Calculated properties

Ti(N(CH3)2)2(HCl)(NH) adsorbed on N/Ti-terminated TiN(100)
functional: r²SCAN+rVV10//rev-vdW-DF2
remark: the same calculation in rev-vdW-DF2 missed its lab check
formation energy (against Ti(s), CH4(g), NH3(g), HCl(g) and H2(g)): 0.05 eV